- Al<sub>2</sub>CuLiS<sub>4</sub> (I-4): DFT-PBE cell volume per atom 19.3 A^3/atom